We ran DFT-r2SCAN on Ga3 In1 P2 Sb2 in R3m, No. 160 (+3% shear strain between [11-20] and [1-100]) and found that its mean nearest-neighbor separation is 2.486 Å, its minimum first-shell distance around Sb is 2.586 Å and its longest Sb bond length in the first coordination shell is 2.792 Å.